First-principles data

r²SCAN gives MgBe2Nb2S6 in Pm an E_form of -1.35 eV atom⁻¹.
r²SCAN predicts that TiFe2Si2 in Pbcm has an E_form of -0.51 eV atom⁻¹.
r²SCANh predicts that Ag2InBSe4 in I-4 has an E_form of -0.36 eV atom⁻¹.
r²SCAN gives K3CrMn2P3 in C2/m an E_form of -0.60 eV atom⁻¹.
r²SCAN+U gives tetragonal RbCrF3 perovskite an E_form of -2.88 eV atom⁻¹.
r²SCAN+rVV10 gives LaAgCdCl6 in P-3 an E_form of -1.83 eV atom⁻¹.
GGA-PBE gives La4N2Se3 in C2/c an E_form of -1.85 eV atom⁻¹.
r²SCAN+rVV10 gives TlCuOF in I212121 an E_form of -1.06 eV atom⁻¹.
r²SCAN+U+rVV10 predicts that Fe2(OH)2F4·3H2O in C2 has an E_form of -1.57 eV atom⁻¹.
r²SCAN predicts that Nd2(O2)3 in R-3c has an E_form of -2.20 eV atom⁻¹.
PBE0 gives BaHfF6 (barium hexafluorohafnate) in Fm-3m an E_form of -4.05 eV atom⁻¹.
r²SCAN+rVV10 gives Sn5Sb2Te6Se2 in P-3m1 an E_form of -0.27 eV atom⁻¹.
r²SCAN predicts that TiSi (titanium monosilicide) in Cmmm has an E_form of -0.53 eV atom⁻¹. In experiments on TiSi (Pnma), the formation enthalpy is -39.2 kcal/mol (298 K).
r²SCAN predicts that CsFeTi2Te2 in P4/mmm has an E_form of -0.35 eV atom⁻¹.
r²SCAN predicts that bcc calcium has an E_form of 0.02 eV atom⁻¹.
HSE predicts that Rb2NaBiF6 in Fm-3m has an E_form of -2.69 eV atom⁻¹.